compound	symmetry	case	theory	result
cotunnite HfO₂	Pnma, orthorhombic	Al dopant on a Hf site (Al_Hf)	DD-RSH-CAM	(+1/−1) defect level above the top of the valence band 2.18 eV; (+1/−1) defect level below the bottom of the conduction band 3.49 eV
C₂₈H₁₆Cu₂FeN₁₂	P1̄, triclinic	vacancy on the H sublattice (V_H), Wyckoff 2i, x = 0.17, y = 0.49, z = 0.91, at equilibrium with the decomposition phases	r2SCAN+rVV10 with HSE06 band edges	defect formation energy ΔH_D,q (q = +1, E_F = E_V) 1.88 eV; defect formation energy ΔH_D,q (q = 0, E_F = E_V) 1.91 eV; defect formation energy ΔH_D,q (q = -1, E_F = E_V) 3.58 eV
La₈Cu₃O₁₆	P1, triclinic	(011̄) surface plane, top layer La, then O and O, from the bulk band edges	r²SCAN	EA 3.10 eV
NdRh₂Si₂	I4/mmm, tetragonal	(103) surface plane, top layer Rh, then Si	r²SCAN	mean in-plane tensile surface stress 0.1 N/m